DFT results

Formula  Space group  Case  Functional  Remark  CBM effective mass [m₀]
KAuCdTe2  P2/c  -  AM05  -  0.32
C₂H₆Hg  P2₁/c  P = 2 GPa  r2SCAN+rVV10  -  1.00
Na₅CuO₂Te  P4/mmm  +3.6% [100]/[001] shear strain  r²SCAN  doubtful: the cell may not be fully relaxed  0.62
GaAl₅P₄Sb₂  Cm  lattice fixed to that of GaAl₅P₄As₂  r²SCAN  -  0.34
HfSiO4  Cmmm  +1.2% biaxial strain in the (010) plane  r²SCAN  -  0.53
Li₂FeBr₅  Cm  -  PBEsol  doubtful: the gap is so narrow that the bands may be inverted  6.85
Ba2FeH6  Fm-3m  -  optPBE-vdW  doubtful  2.01
C₃IN  P2₁/m  lattice fixed to that of C₃BrN  rev-vdW-DF2  -  0.62
MgInGaSiO₆  R3  -  vdW-DF-cx  -  0.30
SrHfSe₃  I4/mcm  -  MS0  -  0.33
ZnCdSe₄  P2₁/c  +6.75% [001]/[010] shear strain  PBEsol  doubtful  0.29
Ta₃NbO₁₀  Cm  P = 4 GPa  GLLB-SC  doubtful  0.59
C₈H₁₆N₂O₈S₂  P1̄  P = 3 GPa  r2SCAN+D3(BJ)  -  3.74
Be₄CdSe₅  P3m1  -  GLLB-SC  -  0.47
LaYAl₂O₆  Imm2  P = 12 GPa  LAK  -  0.72
beta-V2O5  P21/m  +2% biaxial strain in the (001) plane  vdW-DF-C09  doubtful  1.12
Mg2ZnSn3O6  Cm  -  HSE06  -  0.30
CO2  Pnma  -  rVV10  -  0.75
Sn2H2Cl4  P21/c  at 1.5 GPa  HSE06  -  1.21
AgCNSe  Pnnm  biaxially strained by +1.2% in the (010) plane  r²SCAN  -  0.49
Cu₂C₂N₂TeSe  P3m1  -  PBEsol  -  0.41
C7H3F2As  P21/m  -  rVV10  -  2.62
W₃MoO₁₂  Pmm2  +1% biaxial strain in (010), no Poisson relaxation  PBEsol  doubtful  0.23
Zn₂SnGeO₆  R3  -  LDA  -  0.20
C₆H₃Cl₂NO₂  P2₁/m  P = 4 GPa  AM05  -  1.95
Si2H2Cl4  P21/c  -  HSE06+D3(BJ)  -  1.66
Ga₈TeSe₄S₃  P3m1  -  r2SCAN+D3(BJ)  -  0.19
CaMgTi₄O₁₀  Amm2  uniaxially strained by +1% along [001], zero transverse strain  HSE06  doubtful  1.28
CuSc2AlO5  P3m1  -  r2SCAN+rVV10  -  0.65
Ag₃AsS₄  Pmn2₁  -  PBEsol  doubtful: the gap is so narrow that the bands may be inverted  0.08
BaMg₂Si₂O₇  C2/c  -  r²SCAN  -  0.43
MgAu₂SnSe₄  I4̄  -  HSE06  -  0.05